Simulation summary

Within r2SCAN-D4//ωB97X-D3(BJ), the gas-phase dissociation GaMe(OSiH3) → GaMe + SiH3O (remark: not checked against measurements) is found to have a BDE at 0 K of 3.21 eV. P42/nmc tetragonal Hf$_{0.5}$Zr$_{0.5}$O$_2$, Pb on 3.12% of cation sites, compensating O vacancies on 1.56% of O sites (no applied stress, one SQS realization with cell contents Zr$_{16}$Hf$_{15}$PbO$_{63}$) was studied in DFT-LDA (remark: the same calculation in r2SCAN+rVV10 missed its lab check; the cell is held, and may deform if free; linear only in small fields; functionals disagree widely), where its tr(ε^S)/3 (static, relative) equals 51.0, its minimum principal value of the static relative permittivity tensor at fixed strain equals 21.0, its intermediate principal low-frequency dielectric constant at constant strain, ionic plus electronic equals 62.8 and its highest principal component of the static clamped-strain permittivity equals 69.2. the gas-phase dissociative ionization e⁻ + GaMe(iPr) → GaMe + iPr⁺ + 2 e⁻ was studied in PBE0-D3(BJ)//ωB97X-D3(BJ) (remark: not checked against measurements), where its reaction threshold energy from thermochemistry at 0 K equals 8.40 eV. An F atom (bonded to 2 W of the surface; one of 2 alike) of reacted hexafluorobutadiene (split into 3 × F (on W) and C4F3 (on W)) on clean W(110) (0.88 nm⁻² coverage) was studied in r2SCAN on r2SCAN+rVV10 geometries (remark: other products may be lower), where its F Bader charge (ground state) equals -0.71 e, its Bader charge of F with the core hole (hole charge included) equals -0.06 e and its Bader electrons gained by the adsorbate upon core-hole creation (overestimates the charge transfer) equals 0.42. Within ωB97M-V/SMD//B3LYP-D4 with no outer waters, the uncharged aqueous species [CrO$_2$(OH)$_2$] (tetrahedral configuration, multiplicity 1) is found to have a smallest Wiberg bond order between Cr and an oxo ligand of 1.78, a maximum chromium–oxo bond order (Wiberg) of 1.80 and a chromium–hydroxo Wiberg bond order (WBO) of 0.86. The $\mathrm{Cu_{Ge}}$ defect in diamond-cubic germanium (total magnetization (μB): 1 for q = 0, 2 for q = -1) was studied in HISS (remark: the spin is unsure; such values missed their lab check), where its vertical luminescence energy for conduction-band electron capture, initial defect charge 0 equals 0.86 eV, its vertical defect-to-conduction-band transition energy, initial charge -1 equals 0.94 eV, its E$_{em}$ for hole capture at q = -1 (vertical, if radiative) equals 0.12 eV and its vertical absorption energy for exciting a valence band electron to the defect at charge 0 equals 0.20 eV. Within r²SCAN, ZrO$_2$ (Pca2₁) ((001) film, +2% biaxial strain, single domain, axis 1 = long axis, axis 3 ∥ P (fluorite reference)) (remark: not checked against measurements) is found to have a piezoelectric strain coefficient d$_{33}$,f of a clamped thin film, normal to the film plane of -6.19 pm/V. Within HSE06 on r2SCAN geometries, a recoiling N atom in AlN (aluminium nitride) (P6$_3$mc, No. 186) (wurtzite, coordinated by 4 Al, 192-atom supercell at 0 K, recoil direction about 3° from [0001] and 69° from the direction to a bonded neighbor, impact parameter 0.2 Å with the Al atom 3.1 Å ahead, single trajectory at a recoil energy of 74 eV) (remark: not checked against measurements) is found to have a maximum potential energy along the trajectory relative to the perfect crystal of 53.76 eV. Within r2SCAN+rVV10, hydroxylated monoclinic HfO$_2$ (001) surface with 7.6 bridging OH/nm², after uptake of 3.8 HF/nm² (1.05 nm² surface cell) (remark: from a provisional projection) is found to have a bond-averaged H-O ICOHP for added H atoms with O coordination number 1 of -9.21 eV and an ICOBI_avg (H–O) for added H with 1 H–O bonds of 0.78. An O atom (of a hydroxyl; neighbours Zn at 2.03 Å (which has 4 O), Zn at 2.11 Å (5 O), In at 2.18 Å (6 O); H at 0.983 Å; 0.98 Å from the defect) at interstitial H (charge +1; as a hydroxyl; nearest metals In at 2.5 Å, Zn at 2.5 Å, Zn at 2.5 Å, Ga at 2.9 Å and In at 3.2 Å) in In-Ga-Zn oxide (amorphous, 1:1:2 metal atomic ratio) was studied in r²SCAN (remark: such values missed their lab check; a learned potential made the glass), where its ¹⁷O quadrupole coupling constant (C_Q) equals -5.42 MHz and its η (EFG) equals 0.35. Within ωB97M-V/C-PCM//B3LYP-D4, the aqueous cleavage of the Si-O bond of Si(OSiH3)(OH)2-OSiH3 (a cluster model of SiO2) by acid hydrolysis with H3O⁺ (3 further explicit waters, etchant at 1 mol/L, associative path) (remark: this method missed its lab check; the change with temperature is unreliable; probably too high, as the hydronium must stay beside the bond) is found to have a log10 of the Eyring rate constant per bond (s⁻¹) at 80 °C and 1 M etchant of -2.4 and a log10 of the Eyring rate constant per bond (s⁻¹) at 160 °C and 1 M etchant of -1.5. An O atom (bonded to 2 In and 1 Zn at 1.84 to 2.05 Å) in InGaZnO$_4$ (amorphous, low density, 4.75 g/cm³) (defect-free, melt-quenched sample 1) was studied in LAK on r2SCAN geometries (remark: such values missed their lab check; a learned potential made the glass), where its ¹⁷O quadrupole coupling constant (C_Q) equals 3.70 MHz. Within DD-RSH-CAM, the $\mathrm{Rh_{Sn}}$ defect in tetragonal tin(II) oxide (remark: an unsure finite-size correction; unreliable, as a larger cell changes the relaxation energy greatly; this method missed its lab check on levels) is found to have a lattice reorganization energy λ (e⁻ capture, initial q = 0) of 0.62 eV and an avg. phonon energy (e⁻ capture at q = 0) of 57 meV. a lone Sb atom on free-standing graphene with a divacancy edge-decorated by one H per rim atom (4 rim atoms) (as adsorbed) was studied in r2SCAN+rVV10, where its q$_{Bader}$(Sb) equals 0.39 e, its Hirshfeld magnetic moment of Sb equals 0.98 μB, its total spin moment of the cell equals 1 μB and its minimum Sb–C separation equals 2.29 Å. Within GGA-PBEsol, the band of the antisymmetric deformation of CH3 bonded to C (mixed with the scissor of CH2 bonded to C and N; 7 modes per cell) at the reacting site after the step Si-H* + Hf(NEtMe)4 → Si-Hf(NEtMe)3* + HNEtMe on Si(111) with a full monolayer of H in on-top sites (cell area 1.2 nm²) (remark: the product may have lower forms) is found to have a mean harmonic wavenumber weighted by IR intensity of 1407 cm⁻¹. A free-standing 1.18 nm thick (001) film of NbAs (I41md) (8 atomic layers, unlike faces with the top one Nb-terminated, with 8.3 F atoms/nm² adsorbed in an ordered layer on the top face, 300 K, current along the less conductive in-plane <100> axis) was studied in r²SCAN (remark: not checked against measurements), where its G$_{ball}$/W equals 3.30 G₀/nm, its G$_{ballistic}$/A equals 0.217 ×10¹⁵ S/m², its ballistic conductance per area normalized to the bulk value equals 4.30 and its σ/σ$_{bulk}$ (same constant τ) equals 2.73. Within DD-PBE0 on r2SCAN+rVV10 geometries, rutile TiO$_2$ with 1 Ti replaced by Ba and 2 O by F in a supercell of 8 formula units (stress-free Imm2 phase, lowest-energy configuration sampled) (remark: not checked against measurements; the rutile cell is partly reconstructed) is found to have a calculated VBM–CBM gap of 4.19 eV. CHNCHC* → CCHNC* + H* on Co/Si-terminated CoSi(100) was studied in optB88-vdW//rev-vdW-DF2 (remark: the same calculation in rev-vdW-DF2 missed its lab check), where its barrier height from the adsorbed reactant to the transition state equals 1.02 eV. cyclo[CH(SiI$_2$)CHCHCHCH]* ⟶ (Cp)* + SiI$_2$* on NiSi$_2$(111) with Si termination was studied in optB88-vdW//rev-vdW-DF2 (remark: the same calculation in rev-vdW-DF2 missed its lab check; a reactant or product has no intact minimum), where its barrier height from the adsorbed reactant to the transition state equals 1.38 eV. Within r²SCAN, the $\mathrm{Hf_{B}}$ defect in cubic boron monoarsenide (remark: this charge state isn't settled) is found to have a shortest Hf–As bond length, q = +1 of 2.36 Å, a hafnium displacement from the lattice site in the +1 charge state of 1.05 Å, a shortest Hf–B bond length, q = 0 of 2.36 Å, a hafnium displacement from the lattice site in the 0 charge state of 1.53 Å, a shortest Hf–B bond length, q = -1 of 2.18 Å and a hafnium displacement from the lattice site in the -1 charge state of 1.95 Å. Within optB88-vdW on rev-vdW-DF2 geometries, an ordered monolayer of the alcohol C12H26O (R-OH → RO* + ½ H2, R = dodecyl) on clean Ru(0001) (remark: this kind of calculation missed its lab check) is found to have a grafting density σ with minimum energy per molecule (σ = 3.97, 4.54 or 5.29) of 3.97 molecules/nm². gaseous Ni(MeCp)2 (name: bis(methylcyclopentadienyl)nickel) was studied in ωB97M-V//ωB97X-D3(BJ), where its C(2p) character of the hole left by vertical ionisation equals 72 %, its Ni(3d) character of the hole left by vertical ionisation equals 26 % and its RMS radius of the orbital vacated by vertical ionization equals 2.2 Å. Within ωB97M-V//ωB97X-D3(BJ), gaseous SbOF3 (name: trifluorooxoantimony) is found to have a positive-ion energy change on relaxing from the neutral's geometry of -0.60 eV and a ΔE for anion relaxation from the neutral equilibrium structure of -1.08 eV. Within LAK, BCoMo (Pnma, No. 62) (geometry optimized at the r²SCAN level, axis convention b < a < c) is found to have a ρλ along the a axis at constant λ of 46.2 ×10⁻¹⁶ Ω m², a ρ₀λ product along b (constant mean free path approximation) of 26.7 ×10⁻¹⁶ Ω m², a ρλ along the c axis at constant λ of 40.6 ×10⁻¹⁶ Ω m² and a resistivity × mean free path (constant MFP, based on direction-averaged conductivity) of 35.8 ×10⁻¹⁶ Ω m².